- CaAuBi [P63mc]: r2SCAN+rVV10 resistivity times mean free path along worst axis 283 ×10⁻¹⁶ Ω m²
- Au3Pd2Mg [P-1]: r²SCAN resistivity times mean free path along worst axis 14.3 ×10⁻¹⁶ Ω m²
- IrPtTe4 [P2/m]: r2SCAN+rVV10 resistivity times mean free path along worst axis 37.7 ×10⁻¹⁶ Ω m²
- Pt2FeTa [P4/mmm]: r²SCAN resistivity times mean free path along worst axis 20.0 ×10⁻¹⁶ Ω m²